* amorphous SiO$_{2}$ with a methylated surface, used as a model of SiOCH, having 2.8 Si-CH$_{3}$ and 1.4 OH per square nanometer, reaction O-H* + Ru(dmbd)(CO)3 → O-Ru(CO)3(dmbd·H)* (Ru(dmbd)(CO)3 = tricarbonyl(2,3-dimethylbutadiene)ruthenium) at a full inhibitor layer of (dimethylamino)trimethylsilane (bound by SiMe3(NMe2) + H* → SiC3H9* + C2H7N; 0.7 per nm²), 1.45 nm² cell, gas at 10 Pa: transition-state theory on rev-vdW-DF2//r2SCAN+rVV10 (remark: not checked against measurements; an unconfirmed saddle; one patch of a glass that a learned potential made; the product can fall back, so it assumes a further step that takes 1 s; the slab may have a lower form; with estimated vibrations) log10 of the net rate per site in s⁻¹, ignoring competing reactions (150 °C) -19.9, log10 of the net rate per site in s⁻¹, ignoring competing reactions (250 °C) -19.0, log10 of the net rate per site in s⁻¹, ignoring competing reactions (350 °C) -18.4
* β-Si3N4(0001) with 6.0 OH and 6.0 NH per nm², reaction O-H* + HfI4 → O-HfI3* + HI, 1.50 nm² cell, gas at 10 Pa: transition-state theory on HSE06-D3(BJ)//r2SCAN+rVV10 (remark: r2SCAN+rVV10 missed its lab check on sticking probabilities; a lower path may exist; includes a surface proton's move; the slab has a lower form) log10 of the net rate per site in s⁻¹, ignoring competing reactions (150 °C) -5.9, log10 of the net rate per site in s⁻¹, ignoring competing reactions (250 °C) -2.2, log10 of the net rate per site in s⁻¹, ignoring competing reactions (350 °C) 0.2, log10 of the net rate per site in s⁻¹, ignoring competing reactions (450 °C) 0.7